DFT results

We ran LDA on manganese aluminum (MnAl) in Pm-3m (biaxial ε∥ = +0.8%, (001) plane) and found that its magnetic moment per atom is 0.88 μB/atom.
We ran GFN1-xTB (tight binding) on InB4N5 in I-4 and found that its harmonic mean of the directional hole effective masses is 1.377 mₑ, its arithmetic mean of the Voigt and Reuss shear moduli is 166.6 GPa, its modulus of elasticity (Hill average) is 414.6 GPa, its C11 is 467.8 GPa and its C12 is 139.1 GPa.
We ran SevenNet-0+D3(BJ) (machine-learned potential) on SOCl2 in P21/c (at 4 GPa) and found that its mean atomic volume is 17.2 A^3/atom.
When Cr4Mo2NbZrC4 in I4mm (at 5 gigapascals) is calculated with PET-OMAD-S (machine-learned potential), the mean atomic volume is 11.1 A^3/atom.